First-principles data

HgAg2GeSOTe2 in P1 by HSE12 => CBM effective mass 0.11 mₑ
K2RbP in Fm-3m by GGA-PBEsol => CBM effective mass 0.15 mₑ
GaKSe2 in C2/c by SCAN+rVV10 => CBM effective mass 0.26 mₑ
CsRbK2PdPtTe4 in P1 by HSE (remark: doubtful) => CBM effective mass 0.49 mₑ
Cs3TaO4 in I-42m by GGA-PBEsol => CBM effective mass 0.47 mₑ
Zn2Fr2Te3 in C2/m by r2SCAN+D3(BJ) => CBM effective mass 0.36 mₑ
ordered Sc2Mo0.5W0.5O6 in Amm2 by GGA-PBEsol => CBM effective mass 2.29 mₑ
scandium oxyiodide in C2/m, two-dimensional (2D) nanosheet, layer number N = 1 by DFT-LDA (remark: doubtful) => CBM effective mass 1.06 mₑ
zirconium tungstate in C2/c by MS0 => CBM effective mass 1.40 mₑ
SiSbSe3 in R-3, two-dimensional (2D) nanosheet, layer number N = 1 by HSE06+D3 => CBM effective mass 0.17 mₑ
hafnium(IV) sulfide in R-3m, two-dimensional (2D) nanosheet, 2-layer stack by r2SCAN+rVV10 => CBM effective mass 0.44 mₑ
Sn2PtS6 in C2/m, sheet, 2 layers by HSE06+D3 => CBM effective mass 0.65 mₑ
HfBi2SrS5O in P1 by GGA-PBEsol (remark: doubtful) => CBM effective mass 0.82 mₑ
Sr4Zn2Sb3P in Cm by AM05 => CBM effective mass 0.68 mₑ
titanium(IV) oxide in P6222 by GGA-PBEsol => CBM effective mass 1.15 mₑ [observed: TiO2 (anatase, I41/amd): electron mass 1 m_e (approximate)]
Tl3In2I5 in C2/m by DFT-LDA (remark: doubtful) => CBM effective mass 0.28 mₑ